- dissociation of adsorbed CH3NC(CH3)O into adsorbed CH3C(O)NCH2 and H on Ru(0001): rev-vdW-DF2 C–H distance in the transition state, breaking bond 1.51 Å, imaginary frequency of the transition state (magnitude, rigid slab) 924 cm^-1, net Bader charge on the adsorbate in the activated complex -0.55 e, ZPE correction to the forward barrier -0.15 eV
- gas-phase reaction InEt2(hmds) → InHEt(hmds) + C2H4, hmds: bis(trimethylsilyl)amido: r²SCAN-D4//PBE0-D3(BJ) (remark: not checked against measurements) enthalpy of reaction at 298 K 111.6 kJ/mol
- Si(111) with one Br on each top Si atom, etch step (*Si)3SiBr + Br(g) → (*Si)2SiBr2 + *Si• (Br• breaking the Si-Si back bond), A = 1.15 nm² per surface cell: RPBE//r²SCAN+rVV10 (remark: r2SCAN+rVV10 missed its lab check on barriers; a higher saddle may lie on the way; a ligand bridges two atoms, which the equation doesn't show; a lower path may exist; its electronic state is in doubt; other bonds change too; semilocal DFT tends to lower or remove radicals' barriers; the product isn't quite the equation's; the saddle covers only part of the step) barrier height for the reverse reaction 0.45 eV
- Ti-doped m-ZrO2 (P21/c), 3.12 cat% Ti, zero stress, one Zr31TiO64 special quasirandom structure (SQS): r²SCAN+rVV10 mass per unit volume 5.805 g/cm^3, effective polar vibrational mode frequency 345 cm^-1
- Ta2N in P-3m1, randomly placed Al atoms on Ta sites, 6.1 per 100 lattice sites, or 9% of the Ta sites, atoms at rest, averaged over directions: r²SCAN + Kubo-Greenwood on PBEsol geometries (remark: not checked against measurements) residual resistivity ρ_0 50.0 micro-ohm cm, residual electrical resistivity normalized by defect concentration 8.2 μΩ cm per % of sites
- ZnGaInO4 in #10, v_O–H_i pair, cation-ordered model, O sublattice site surrounded by 3 In + 1 Zn at 2.12 Å on average, spin moment 1 μB at charge +2 and 0 μB at charge +1, higher-energy local minimum at charge +1: r2SCAN (remark: one charge is never the lowest (negative U); the pair isn't bound at some charges; this method missed its lab check) (2+/1+) charge transition level above the VBM 1.26 eV, (2+/1+) charge transition level below the CBM 0.53 eV
- gaseous SeF5, name: selenium pentafluoride: CCSD(T)//ωB97X-D3(BJ) (remark: not checked against measurements) IE_v 12.09 eV, adiabatic ionization energy 10.57 eV, EA (vertical) 4.05 eV, first VDE of the corresponding monoanion 6.07 eV
- gaseous Zn(OH)(Me-amd), name: (N,N'-dimethylacetamidinato)(hydroxo)zinc: ωB97M-V//ωB97X-D3(BJ) (remark: not checked against measurements; the ion is at best metastable; a dipole-bound anion wouldn't show in this basis) adiabatic electron affinity -0.28 eV
- a-InGaZnO (In:Ga:Zn = 4:1:1), hydroxyl's H at interstitial H (charge +1): HSE06 on r²SCAN geometries (remark: such values missed their lab check, which had only other elements; a learned potential made the glass; some sites aren't minima in HSE06; some sites include a lasting rearrangement of the glass) size of the quadrupole coupling C_Q of ²H (mean over the 5 sites where its O is bonded to 3 In) 0.240 MHz
- single Pd adatom on free-standing monolayer h-BN containing a B monovacancy with its 3 edge atoms substituted by O: r²SCAN+rVV10 (remark: this method missed its lab check) binding energy at the global-minimum site with respect to the free atom, positive if bound 1.32 eV, saddle-point energy for permeation relative to the free atom 1.09 eV, formation energy at the most stable site, referenced to bulk Pd 3.12 eV, E_TS for penetration vs. bulk Pd 5.53 eV, ΔE at the most stable site, relative to an adatom on the defect-free sheet -0.03 eV, energy at the through-sheet saddle point with respect to an adatom on the defect-free sheet 2.38 eV
- [Co(NH3)4(H2O)2]²⁺ dissolved in water, octahedral coordination, spin quartet: B3LYP-D4/C-PCM with no outer waters largest harmonic vibrational wave number ν̃ 3835 cm^-1
- the gas-phase ion-pair formation e⁻ + BH(NH3) → BH⁻ + NH3⁺ + e⁻: ωB97M-V//ωB97X-D3(BJ) (remark: not checked against measurements; a ground state's spin is unsure) reaction threshold energy from thermochemistry at 0 K 10.65 eV
- substitutional Cl at the O site in amorphous Ga2O3, at an O site with original Ga–O bond lengths of 1.79, 1.86 and 1.98 Å: HSE06 (relaxed in HSE06) (remark: a learned potential made the glass; not checked against measurements; one site in one model; the ion has left its site, so it's more like an interstitial near a neutral vacancy; includes a lasting rearrangement of the glass) (1+/1−) charge transition level below the CBM 0.41 eV
- the gas-phase dissociation B(SiH3)⁺ → B⁺ + SiH3: ωB97M-V//ωB97X-D3(BJ) (remark: not checked against measurements) ΔE of dissociation at 0 K 2.60 eV
- TiAlN2 in I41/amd, Mn migration by the vacancy mechanism, an ordered alloy, on N's site, paired with a vacancy of N: RPBE on r²SCAN geometries (remark: not checked against measurements; a lower path may be missing; activation energies built on it missed their lab check) E_m (3D) 2.84 eV, highest transition-state energy among the impurity hops, referenced to the ground-state impurity–vacancy complex 2.84 eV
- aqueous cleavage of the Sn-O bond of Sn(CH3)(OH)2-OSn(OH)2CH3 (a cluster model of a tin-oxo resist) by acetic acid, explicit solvation by 3 further H2O, 1 mol dm⁻³ etchant, mechanism in which the metal first coordinates the new ligand: ωB97M-V/SMD//B3LYP-D4 (remark: this method missed its lab check; includes the metal's uptake of water; the metal may hold too few waters; forms with a further bridge, which can be much lower, were left out) ΔG(separated reactants → reactant complex) at 25 °C -4.8 kJ/mol, Gibbs free energy change from the separated reactants to the bond-intact intermediate bearing a new non-water ligand on the metal center at 25 °C -29.2 kJ/mol, product-complex free energy at 25 °C, referenced to the free reactants -19.6 kJ/mol